Calculated properties

## tetragonal Ti<sub>4</sub>FeZn (P4/mmm)
HSE06 hybrid DFT results
volume per atom: 15 A^3/atom

## monoclinic Hf<sub>2</sub>ZrC (C2/m)
r²SCAN+SOC results
volume per atom: 18 A^3/atom

## SrCaLa4In2N2 (I4/mmm), +3.6% uniaxial strain along [110]
CHGNet 0.3.0 (machine-learned potential) results
volume per atom: 27 A^3/atom

## tetragonal Zr<sub>2</sub>As (I4/mmm), at 8 GPa
r²SCAN+rVV10 results
volume per atom: 19 A^3/atom